Simulation summary

compound, space group, method, result
trigonal NbMoAs2, P3m1, GGA-PBEsol, N(E) within ~0.2 eV of EF 0.520 states/eV per atom; GH 109.9 GPa; E_Hill 275.4 GPa; single-crystal elastic constant C11 257.6 GPa; single-crystal elastic constant C12 108.9 GPa; single-crystal elastic constant C13 155.4 GPa
tetragonal La5Ag, P4/mmm, HSE, heat of formation -0.1 eV/atom